DFT results

Q: What does r2SCAN+rVV10 give for La3MgO in Imm2?
A: The maximum ρλ over the transport axes is 26.0 ×10⁻¹⁶ Ω m².